Calculated properties

compound	space group	system	method	formation energy per atom [eV per atom]	expt.
Zn3ZrS5	P3m1	-	r²SCAN+rVV10	-1.23	-
CdZn$_4$Te$_5$	No. 160	-	HSE06+D3	-0.51	-
Y$_4$B$_3$C$_4$	No. 2	-	r²SCAN+rVV10	-0.63	-
BaLaTaVO6	P1	-	r²SCAN	-3.24	-
Au$_8$Sb$_6$Se$_{17}$	No. 2	nonmagnetic calculation	r²SCAN+rVV10	-0.15	-
Ag$_2$HfO$_3$	No. 19	-	r²SCAN	-1.94	-
spinel CuIn$_5$S$_8$	-	-	r²SCAN+rVV10	-0.75	-
Ni$_2$WO$_5$	No. 2	-	r²SCAN+rVV10	-1.80	-
Bi$_2$Fe$_2$O$_7$	No. 46	-	r²SCAN	-1.33	-
Ag$_2$TaXeF$_{11}$	No. 15	-	r²SCAN+rVV10	-2.06	-
Y$_2$ScNi$_2$Bi$_5$	No. 115	-	r²SCAN+rVV10	-0.64	-
Sr$_2$ZnSiS$_5$	No. 61	-	r²SCAN	-1.60	-
CoMnSe$_3$	No. 31	-	r²SCAN+rVV10	-0.47	-
TaN	No. 156	-	r²SCAN	-1.29	TaN (phase not stated): formation enthalpy = -58.2 kcal/mol (298 K)
MnRhO2(SeO3)	Pna21	-	r²SCAN+U+rVV10	-1.19	-
Sb$_2$SiSe$_5$	No. 2	-	r²SCAN+rVV10	-0.36	-